Calculated properties

[LDA] Y2CSe (No. 194): computed gap between filled and empty levels = 0.000 eV
[SevenNet-l3i5 (machine-learned potential)] Ta3Nb5Si6 (Amm2): transverse speed of sound in a polycrystal = 2.037 km/s, elastic Debye temperature = 271.8 K